## SnSO4 (space group P-1)
r2SCAN+rVV10 and r2SCAN results
electron Frohlich coupling: 3.59
electron polaron binding: 164 meV
electron polaron mass: 1.7 m_e
hole Frohlich coupling: 4.70
hole polaron binding: 218 meV
hole polaron mass: 4.5 m_e

## Ba3S2Te (space group P-3m1)
r2SCAN+rVV10 and r2SCAN results
electron Frohlich coupling: 1.95
electron polaron binding: 53 meV
electron polaron mass: 0.64 m_e
hole Frohlich coupling: 2.83
hole polaron binding: 78 meV
hole polaron mass: 1.8 m_e